DFT results

According to r²SCAN+rVV10, the band of the umbrella of CH3 bonded to N (mixed with the antisymmetric deformation of CH3 bonded to N; 6 modes per cell) at the reacting site after the step Hf-O-H* + Hf(NMe2)4 → Hf-O-Hf(NMe2)3* + HNMe2 (earlier: HfCl4 binds at O-H and loses Cl as HCl, then H2O replaces the grafted group's Cl with OH, releasing HCl (three times)) on hydroxylated (101) face of α-cristobalite SiO2 with 4.9 OH nm⁻² present as single silanols (1.6 nm² per periodic cell) (remark: such values missed their lab check in r2SCAN+rVV10; the product may have lower forms) has an intensity-weighted mean harmonic frequency of 1446 cm⁻¹ and a vibrational wavenumber in the harmonic approximation with hydrogen exchanged for deuterium of 1100 cm⁻¹.